Calculations on Au2AgAl (space group P4/mmm) with GGA-PBEsol yield a density of states within about 0.2 eV of the Fermi energy of 0.268 states/eV per atom, a G$_{VRH}$ of 29.58 GPa, a polycrystalline Young's modulus (Hill) of 82.93 GPa, a single-crystal elastic constant C11 of 158.1 GPa, a single-crystal elastic constant C12 of 134.6 GPa and a single-crystal elastic constant C13 of 132.7 GPa. Calculations on Ca$_{2}$LiO$_{2}$Br (space group #166) with r²SCAN+D4 yield an ε(0) of 7.6.